Calculated properties

## Ge segregant at the Ti-terminated Ru(0001)/TiN(111) coincidence interface, ground-state solute site, one solute per 1.01 nm² of interface, lattice-matched at 16:13 surface cells with a 13.9° twist, TiN strained by 0.3% and 0.3%
r2SCAN meta-GGA results
remark: an idealized interface, with no sites tried inside the TiN
nearest Ru neighbor distance of the Ge solute: 2.63 Å
nearest Ti neighbor distance of the Ge solute: 2.74 Å
Bader charge of the Ge solute: -0.30 e
atomic magnetic moment of the Ge solute, Hirshfeld partitioning: 0.00 μB
volume of the Voronoi polyhedron around the Ge solute: 14.7 Å3